At the r2SCAN+rVV10 level, HfCl4 adsorbed on a full inhibitor layer of p-toluidine (bound by toluidine → C7H8N* + ½ H2; 1.9 per nm²), less one molecule per cell, on clean ruthenium (0001) surface (simulation cell cross-section 1.57 nm²) shows a nearest-neighbor distance from the molecule's Cl to surface Ru of 2.48 Å, a smallest separation between an Hf atom of the molecule and an N atom of an inhibitor of 2.26 Å, a nearest-neighbor distance from the molecule's Hf to surface Ru of 2.61 Å, a vertical distance of the precursor's Hf above the undisturbed layer's highest heavy atom of -0.5 Å and an adsorbate net charge from Bader analysis of -0.28 e.